Compound & Symmetry & Method & Calculated excess of the least direct gap over the band gap by DD-RSH-CAM [eV] \\
\hline
Na2GeTeO6 & R3 & DD-RSH-CAM with spin-orbit coupling & 0.11 \\
SrCaSi & Pnma & DD-RSH-CAM with spin-orbit coupling & 0.02 \\
FrLaO$_2$ & P6$_3$/mmc, no. 194 & DD-RSH-CAM with spin-orbit coupling & 0.00 \\
rock-salt KH & - & DD-RSH-CAM & 0.00 \\
CdIn2SiP4 & I-42m & DD-RSH-CAM with spin-orbit coupling & 0.00 \\
Cs$_2$NaGaAs$_2$ & Ibam, no. 72 & DD-RSH-CAM with spin-orbit coupling & 0.06 \\
LiZnAs & P4/nmm, no. 129 & DD-RSH-CAM with spin-orbit coupling & 0.27 \\
Ag$_2$ZnTeI$_2$ & P3m1, no. 156 & DD-RSH-CAM with spin-orbit coupling & 0.00 \\
Hg$_2$SiTe$_4$ & I-4, no. 82 & DD-RSH-CAM with spin-orbit coupling & 0.00 \\
Rb$_2$CaH$_4$ & I4/mmm, no. 139 & DD-RSH-CAM with spin-orbit coupling & 0.00 \\
rutile TiO$_2$ & - & DD-RSH-CAM & 0.00 \\
6R-PbI2 & R-3m & DD-RSH-CAM with spin-orbit coupling & 0.00 \\
CsSbO$_2$ & C2/c, no. 15 & DD-RSH-CAM with spin-orbit coupling & 0.08 \\
TlIn(BO3)2 & R-3 & DD-RSH-CAM with spin-orbit coupling & 0.54 \\
BaSn$_2$S$_3$ & Cm, no. 8 & DD-RSH-CAM with spin-orbit coupling & 0.00 \\
BaSrSeS & R3m, no. 160 & DD-RSH-CAM with spin-orbit coupling & 0.41 \\
Tl$_2$SnCl$_6$ & Fm-3m, no. 225 & DD-RSH-CAM with spin-orbit coupling & 0.50 \\
cotunnite (PbCl2) & Pnma & DD-RSH-CAM with spin-orbit coupling & 0.18 \\
Na2IBr & R-3m & DD-RSH-CAM with spin-orbit coupling & 0.00 \\
Cs$_2$NaGaSb$_2$ & Ibam, no. 72 & DD-RSH-CAM with spin-orbit coupling & 0.07 \\
RbCl$_3$ & R-3m, no. 166 & DD-RSH-CAM with spin-orbit coupling & 0.20 \\
Cs2NaSbCl6 double perovskite & Fm-3m, No. 225 & DD-RSH-CAM with spin-orbit coupling & 0.20 \\
SrCdO2 & R-3m & DD-RSH-CAM with spin-orbit coupling & 0.46 \\
CsZnAs & Cmce, no. 64 & DD-RSH-CAM with spin-orbit coupling & 0.00 \\
chalcopyrite CuGaSe$_2$ & - & DD-RSH-CAM with spin-orbit coupling & 0.00 \\
CdCN$_2$ & R-3m, no. 166 & DD-RSH-CAM with spin-orbit coupling & 0.00 \\
MgIn$_2$Se$_4$ & R-3m, no. 166 & DD-RSH-CAM with spin-orbit coupling & 0.00 \\
Ba$_2$MgCdTe$_4$ & Pmc2$_1$, no. 26 & DD-RSH-CAM with spin-orbit coupling & 0.00 \\
TlInCl$_2$ & P2$_1$/m, no. 11 & DD-RSH-CAM with spin-orbit coupling & 0.12 \\
RbSeO2F & P31 & DD-RSH-CAM with spin-orbit coupling & 0.00 \\
BaHI & P4/nmm, no. 129 & DD-RSH-CAM with spin-orbit coupling & 0.00 \\
CdInGaTe$_4$ & I-4, no. 82 & DD-RSH-CAM with spin-orbit coupling & 0.00 \\